Calculated properties

| crystal | symmetry | case | observed | functional | remark | result |
|---|---|---|---|---|---|---|
| ordered Ga0.25Al0.75P | Pmm2, #25 | (100) biaxial strain ε = -0.75% (a {110} plane of the underlying cubic structure) | - | PBEsol+D3(BJ) | - | onset of strong absorption (10 per μm) 3.100 eV; reflectance at 589 nm 30.09 %; refractive index at 589 nm 3.430; extinction coefficient at 589 nm 0.009; refractive index at 193 nm 0.921; extinction coefficient at 193 nm 2.668 |
| Ge5Sn | P2_1/m, #11 | (010) facet, 8.2 Å thick hydrogen-passivated film | - | rev-vdW-DF2 | - | surface energy relative to the bulk and H2 molecules 0.488 J/m² |
| Bi3La8SeTe4 | R-3m, #166 | - | - | HSE06 | - | density of states within about 0.4 eV of the Fermi level 0.435 states/eV per atom |
| CoRu5TaTi | Pm, #6 | - | - | r²SCAN+rVV10 | doubtful: it includes the strain energy of another functional's geometry | energy of mixing from TaTiCo6 and TaTiRu6 in the Pmm2 structure 38.14 meV/atom |
| SiZnZr2 | Amm2, #38 | (010) facet, 3.8 Å thin film | - | r²SCAN+D3(BJ) | - | calculated band gap 0.0 eV |
| F8Sn2Zr | C2/m, #12 | nanosheet, thickness of 2 layers | - | HISS | - | electron affinity 1.7 eV |
| Ti2C | I41/amd | Sn substituting for Ti, 1 in 16 | - | HSE06 | - | density of states within about 0.4 eV of the Fermi level 0.347 states/eV per atom |
| MoNTa | Cm, #8 | (010) facet, 7.3 Å thin film | - | MVS | - | work function 3.7 eV |
| cobalt distannide | I4/mcm, #140 | substitutional rhodium impurity at the cobalt site, site fraction 1/8 | - | SevenNet-0 (machine-learned potential) | - | substitution energy -1.0 eV |
| Hf2O9Pb3Ti | P3m1, #156 | neutral titanium-on-lead antisite (site 1 of 3), 30-atom supercell | - | TASK | - | net spin moment of the cell 2 μB; largest spin moment on one atom 1.536 μB |
| CuGe2P3 | Cc, #9 | - | CuGe2P3 (E1, F-43m): optical gap = 0.9 eV (powder, 300 K, diffuse reflection) | HSEsol | - | calculated smallest direct gap 1.050 eV |
| AsBiNa6 | P-6m2, #187 | (11-20) facet, 7.9 Å thin film | - | HISS | - | electron affinity 3.3 eV |